Computed values

When one impact of a neutral 50 eV Ar atom on fluorinated monoclinic HfO₂(-111) with 18.3 F per nm², after 4.6 exchanges per nm² of O for 2 F (normal incidence (θ = 0°), target point 0.1 Å from the highest Hf atom, passing 1.35 Å from F 1.2 Å above the top and 1.67 Å from F 1.0 Å above the top, slab held at 0 K, depth below the uppermost host atom (negative values above it)) is calculated with r²SCAN molecular dynamics (remark: one trajectory, not a mean), the depth of the projectile at t = 28.7 fs is -1.56 angstrom, the depth of the projectile at t = 36 fs is -2.17 angstrom, the depth of the projectile at t = 43.1 fs is -2.77 angstrom and the depth of the projectile at t = 50.1 fs is -3.37 angstrom.
We ran PBEsol on the band of the antisymmetric Si-O stretch of O bonded to two Si (one mode per cell) at the reacting site before the step O-SiMe3* + AlMe2(OiPr) → O-AlMe(OiPr)* + SiMe4 (earlier: SiMe3(NMe2) binds at O-H and loses NMe2 as HNMe2) on α-cristobalite SiO₂(101) surface with 4.9 single silanol groups per nm² (A_cell = 1.6 nm²) (remark: not checked against measurements) and found that its infrared intensity per cell for polarization perpendicular to the surface is 330 km/mol.